Pd5AgSn2 [Pbam] was studied in DFT (r2SCAN), where its shear modulus of elasticity equals 46 GPa and its Young's modulus of elasticity equals 124 GPa.
Within r²SCAN+rVV10, Mg4Sn2Te3I6 [P-3m1] is found to have a shear modulus of elasticity of 12 GPa and a Young's modulus of elasticity of 31 GPa.
Ti5Ge4 [Pnma] was studied in DFT (r2SCAN), where its shear modulus of elasticity equals 86 GPa and its Young's modulus of elasticity equals 214 GPa.
Within DFT (r2SCAN), LaB3N [I4/mmm] is found to have a shear modulus of elasticity of 81 GPa and a Young's modulus of elasticity of 205 GPa.
MnTi4SnO12 [Cmmm] was studied in r²SCAN+U, where its shear modulus of elasticity equals 116 GPa and its Young's modulus of elasticity equals 296 GPa.
Within DFT (r2SCAN), Mg16NiTi15O48 [R3] is found to have a shear modulus of elasticity of 92 GPa and a Young's modulus of elasticity of 236 GPa.
YGe [Pnma] was studied in DFT (r2SCAN), where its shear modulus of elasticity equals 61 GPa and its Young's modulus of elasticity equals 148 GPa.
Hf8Ga3Ge11BiTe [Amm2] was studied in DFT (r2SCAN), where its shear modulus of elasticity equals 73 GPa and its Young's modulus of elasticity equals 179 GPa.
Within r²SCAN+rVV10, La3RuSbSiO2Br [P4/nmm] is found to have a shear modulus of elasticity of 35 GPa and a Young's modulus of elasticity of 90 GPa.
Within DFT (r2SCAN), Nb2N3 [Immm] is found to have a shear modulus of elasticity of 110 GPa and a Young's modulus of elasticity of 289 GPa.
Within DFT (r2SCAN), Co2Ni3Be4Si2 [Immm] is found to have a shear modulus of elasticity of 112 GPa and a Young's modulus of elasticity of 278 GPa.
LiLa3MgO6 [R-3c] was studied in DFT (r2SCAN), where its shear modulus of elasticity equals 61 GPa and its Young's modulus of elasticity equals 156 GPa.
Within r²SCAN+rVV10, La6Ge6V5S22 [P-1] is found to have a shear modulus of elasticity of 27 GPa and a Young's modulus of elasticity of 70 GPa.
Ta3Os [P4/nmm] was studied in DFT (r2SCAN), where its shear modulus of elasticity equals 107 GPa and its Young's modulus of elasticity equals 283 GPa.
BaCdSiTe4 [Ama2] was studied in r²SCAN+rVV10, where its shear modulus of elasticity equals 12 GPa and its Young's modulus of elasticity equals 31 GPa.
Within DFT (r2SCAN), Ba2Zr10Sb2N5 [I-4m2] is found to have a shear modulus of elasticity of 45 GPa and a Young's modulus of elasticity of 113 GPa.
SrCa(O2)(OH)2 [C2/m] was studied in DFT (r2SCAN), where its shear modulus of elasticity equals 17 GPa and its Young's modulus of elasticity equals 44 GPa.
Within r²SCAN+U, Y3Fe3Sc2O12 [Ia-3d] is found to have a shear modulus of elasticity of 73 GPa and a Young's modulus of elasticity of 190 GPa.
Y2ZnSe4 [P63mc] was studied in DFT (r2SCAN), where its shear modulus of elasticity equals 26 GPa and its Young's modulus of elasticity equals 67 GPa.
Within DFT (r2SCAN), Fe2Rh3Zn [P-3m1] is found to have a shear modulus of elasticity of 104 GPa and a Young's modulus of elasticity of 268 GPa.
Within r²SCAN+rVV10, Ti3Ta3Ru8Sn2 [Pm-3m] is found to have a shear modulus of elasticity of 80 GPa and a Young's modulus of elasticity of 216 GPa.
RbPbBr3 [Cmcm] was studied in r²SCAN+rVV10, where its shear modulus of elasticity equals 8 GPa and its Young's modulus of elasticity equals 22 GPa.
MgZn13P4Se8 [P-42m] was studied in r²SCAN+rVV10, where its shear modulus of elasticity equals 36 GPa and its Young's modulus of elasticity equals 92 GPa.
Within r²SCAN+rVV10, NaTa4Sb2 [I4/mmm] is found to have a shear modulus of elasticity of 36 GPa and a Young's modulus of elasticity of 96 GPa.